DFT results

alpha-aluminium oxide (No. 167), interstitial Cu, in its lowest form at each charge by r2SCAN meta-GGA (remark: the supercell may bias an open shell's anisotropy; not checked against measurements) => dE_f/dε_∥ ((001) biaxial strain, tension positive, charge state +2, EF = E_VBM) 5 meV/%, minimum ∂E_form/∂ε over orientations, uniaxial tension along [100] with lateral relaxation, charge state +2, Fermi level at Ev -12 meV/%, strain coefficient of the formation energy (tension positive) for uniaxial loading along [100] with free lateral relaxation, most positive over orientations, charge +2, Fermi level at EV 28 meV/%
monoclinic hafnium dioxide (No. 14), Os dopant on a Hf site, in its lowest form at each charge by r2SCAN meta-GGA (remark: the supercell may bias an open shell's anisotropy; not checked against measurements) => dE_f/dε_∥ ((001) biaxial strain, tension positive, charge state -1, EF = E_VBM) 10 meV/%, linear coefficient of E_f(ε) for uniaxial stress in the [100] direction, ε > 0 in tension, charge state -1, εF at the VBM -56 meV/%